A defect pair of a N monovacancy and a Mn atom occupying a Ga lattice site in GaN was studied in HSE06 hybrid DFT, where its binding energy of the complex (Fermi level at the valence band maximum, energy released on pairing) equals -0.65 eV, its binding energy of the complex (Fermi level in the middle of the gap, energy released on pairing) equals 1.26 eV, its binding energy of the complex (Fermi level at the conduction band minimum, energy released on pairing) equals 1.27 eV and its binding energy of the complex (neutral pair from neutral constituents, energy released on pairing) equals 2.75 eV.
the (001) monoclinic Cu<sub>2</sub>In<sub>2</sub>SeS<sub>3</sub> surface (C2, monoclinic) (terminated by S over In, from the bulk band edges) was studied in r2SCAN meta-GGA, where its E<sub>vac</sub> − E<sub>VBM</sub> equals 5.3 eV.
Within r2SCAN+U, Co3Sb4O6F6 (R3) is found to have a ΔH<sub>f</sub> of -1.9 eV/atom.
H in an interstitial position in monoclinic Ca<sub>3</sub>ZrSi<sub>2</sub>O<sub>9</sub> (P2<sub>1</sub>/c, monoclinic) was studied in r2SCAN with HSE06 band edges, where its (+/−) thermodynamic transition level above the valence band edge equals 4.18 eV and its (+/−) thermodynamic transition level below the conduction band edge equals 2.15 eV.
Within r2SCAN meta-GGA, K interstitial migration in GaP (1+ charge state) is found to have a ΔE<sub>m</sub> for 3D migration of 1.22 eV.
A Zr atom occupying a La lattice site in triclinic La<sub>3</sub>Mo<sub>4</sub>O<sub>16</sub>F (P-1, triclinic) (site 2i at 0.22 0.72 0.38) was studied in DD-RSH-CAM (remark: further charges may be stable), where its (+/0) thermodynamic transition level above the valence band edge equals 5.20 eV, its (+/0) thermodynamic transition level below the conduction band edge equals 1.56 eV, its (0/−) thermodynamic transition level above the valence band edge equals 6.74 eV and its (0/−) thermodynamic transition level below the conduction band edge equals 0.02 eV.
the (311) cubic Ti<sub>7</sub>SiN<sub>8</sub> surface (Fm-3m, cubic) (terminated by a half layer of Ti over N) was studied in r2SCAN meta-GGA, where its average surface formation energy equals 2.32 J/m2 and its mean direction-averaged surface stress (tensile positive) equals 0.9 N/m.
N on Si's site in FeSi2 (Cmce) (site 16g at 0.13 0.23 0.45) was studied in r2SCAN with HSE06 band edges, where its FWHM at 300 K of the luminescence from electron capture by a centre of charge 0 equals 0.26 eV.
the (100) orthorhombic ZrNiSi surface (Pnma, orthorhombic) (terminated by a half layer of Zr over a half layer of Zr and Ni) was studied in r2SCAN meta-GGA, where its specific surface energy equals 2.5 J/m2.
the (011) orthorhombic AgGaTeS surface (I2<sub>1</sub>2<sub>1</sub>2<sub>1</sub>, orthorhombic) (terminated by S over Ga, from the bulk band edges) was studied in r2SCAN+rVV10, where its E<sub>vac</sub> − E<sub>VBM</sub> equals 5.7 eV.
As on Te's site in Nb2SiTe4 (P21/c) (site 4e at 0.38 0.52 0.62, in the growth that favours it most) was studied in r2SCAN+rVV10 with HSE06 band edges, where its formation energy ΔE<sub>f</sub> with the Fermi level at the center of the bandgap equals 0.51 eV.
the (001) wolframite-type MnMoO<sub>4</sub> surface (P2/c, monoclinic) (terminated by O over O, from the bulk band edges) was studied in r2SCAN+U, where its E<sub>vac</sub> − E<sub>VBM</sub> equals 7.0 eV.
Within r2SCAN with HSE06 band edges, a Se monovacancy in orthorhombic Ga<sub>5</sub>P<sub>3</sub>Se<sub>3</sub> (Pmm2, orthorhombic) (site 1b at 0 0.5 0.26) is found to have a (0/−) thermodynamic transition level above the valence band edge of 0.97 eV, a (0/−) thermodynamic transition level below the conduction band edge of 0.62 eV, a (−/2−) thermodynamic transition level above the valence band edge of 1.42 eV and a (−/2−) thermodynamic transition level below the conduction band edge of 0.17 eV.
The (11-20) surface of Hg5Se4S (R3m) (ending in Hg5Se4S over Hg5Se4S) was studied in r2SCAN+rVV10, where its direction-averaged surface stress (tensile positive) equals 0.3 N/m.
Within r2SCAN with HSE06 band edges, interstitial Ge in orthorhombic BeGeN<sub>2</sub> (Pna2<sub>1</sub>, orthorhombic) (remark: further charges may be stable) is found to have a number of unpaired spins in charge state +4 of 0.00, a number of unpaired spins in charge state +2 of 0.00, a number of unpaired spins in charge state 0 of 0.00, a number of unpaired spins in charge state -1 of 1 and a number of unpaired spins in charge state -3 of 1.
Within r2SCAN+rVV10, tetragonal NpOAt (P4/nmm, tetragonal) is found to have an E above hull of 0.0 meV atom⁻¹, a D<sub>calc</sub> of 9.81 g/cm³ and a heat of formation with spin-orbit effects included of -2.423 eV/atom.
A defect pair of a Hf atom occupying an Al lattice site and a F atom occupying an O lattice site in theta-Al<sub>2</sub>O<sub>3</sub> was studied in HSE06 hybrid DFT, where its total magnetic moment in charge state +2 equals 0 Bohr magnetons, its total magnetic moment in charge state 0 equals 0 Bohr magnetons, its total magnetic moment in charge state -1 equals 1 Bohr magnetons and its total magnetic moment in charge state -2 equals 0 Bohr magnetons.
Within r2SCAN+U, the (001) surface of NiGa2O4 (P4122) (ending in half a plane of Ga over NiGaO4) is found to have a specific surface energy of 1.7 J/m2.
S on Ge's site in GeSiS4 (I-4) was studied in HSE06 hybrid DFT, where its (2+/+) thermodynamic transition level above the valence band edge equals 0.59 eV, its (2+/+) thermodynamic transition level below the conduction band edge equals 2.99 eV, its (+/0) thermodynamic transition level above the valence band edge equals 1.29 eV, its (+/0) thermodynamic transition level below the conduction band edge equals 2.29 eV, its (0/−) thermodynamic transition level above the valence band edge equals 2.25 eV and its (0/−) thermodynamic transition level below the conduction band edge equals 1.33 eV.
Within DD-RSH-CAM, a Li atom occupying a Sr lattice site in tetragonal Sr<sub>3</sub>Sc<sub>2</sub>O<sub>6</sub> (I4/mmm, tetragonal) (site 4e at 0 0 0.18) (remark: further charges may be stable) is found to have a (+/−) thermodynamic transition level above the valence band edge of 1.53 eV and a (+/−) thermodynamic transition level below the conduction band edge of 3.99 eV.
Within r2SCAN meta-GGA, the (100) brownmillerite Ca<sub>2</sub>MnAlO<sub>5</sub> surface (terminated by a half layer of O over Ca) is found to have a work function of 4.0 eV.
Within r2SCAN with HSE06 band edges, W on a lattice site in Si (remark: further charges may be stable) is found to have a number of unpaired spins in charge state 0 of 2.
Zn vacancy in La3ZnGaSe7 (P63) was studied in r2SCAN+rVV10 with HSE06 band edges, where its (2+/+) thermodynamic transition level above the valence band edge equals 0.09 eV, its (2+/+) thermodynamic transition level below the conduction band edge equals 2.37 eV, its (+/0) thermodynamic transition level above the valence band edge equals 0.22 eV, its (+/0) thermodynamic transition level below the conduction band edge equals 2.24 eV, its (−/2−) thermodynamic transition level above the valence band edge equals 0.54 eV and its (−/2−) thermodynamic transition level below the conduction band edge equals 1.91 eV.
Within r2SCAN meta-GGA, the (10-2) monoclinic SmMoO<sub>4</sub>F surface (P2<sub>1</sub>/c, monoclinic) (terminated by O over F and 2 O, from the bulk band edges) (remark: 4f levels left out) is found to have an E<sub>vac</sub> − E<sub>VBM</sub> of 8.1 eV.